Simulation summary

| crystal | case | theory | remark | result |
|---|---|---|---|---|
| (010)-oriented 180° domain boundary in polar orthorhombic ZrO2, space group Pca2_1 | with the tetragonal pattern reversed and the polar layers shifted by half a cell, strained across the polar axis by 0% along a and -3% along b | DFT-PBEsol | not checked against measurements | wall energy 190.4 mJ/m²; barrier for the whole wall to move one step (with oxygen staying in its cation tetrahedron) 466.5 mJ/m²; change in polarization across the wall (with oxygen staying in its cation tetrahedron) 121.6 μC/cm² |
| (100)-oriented 180° domain boundary in polar orthorhombic HfO2, space group Pca2_1 | with the tetragonal pattern reversed and the polar layers shifted by half a cell | LDA on r2SCAN+rVV10 geometries | not checked against measurements | wall energy 829 mJ/m²; barrier for the whole wall to move one step (with oxygen staying in its cation tetrahedron) 287.3 mJ/m² |
| (010)-oriented 180° domain boundary in polar orthorhombic Hf0.5Zr0.5O2, space group Pca2_1 | with the tetragonal pattern kept and the polar layers in register, cations ordered in planes that alternate along c | r2SCAN+rVV10 | not checked against measurements | wall energy 368.6 mJ/m²; barrier for the whole wall to move one step (with oxygen crossing the cation plane) 547.0 mJ/m²; change in polarization across the wall (with oxygen crossing the cation plane) 134.4 μC/cm²; expansion across the wall 9 pm |